Computed values

Crystal, Symmetry, Functional, Elastic shear modulus [GPa], Young's modulus [GPa]
cubic HfPtSn, No. 216, r2SCAN+rVV10, 75, 194
GdPt7, Fm-3m, DFT (PBE), 55, 151
orthorhombic GaAsO3, No. 62, r2SCAN+rVV10, 86, 215
HgCd2F6, I4/mmm, r2SCAN meta-GGA, 29, 80
TiCrBe2, P4/mmm, r2SCAN meta-GGA, 72, 178
orthorhombic ZrMoGe, No. 62, r2SCAN meta-GGA, 97, 246
cubic double perovskite Sr2AlSbO6, -, r2SCAN meta-GGA, 118, 290
RbLaTiO4, P4/nmm, r2SCAN meta-GGA, 43, 112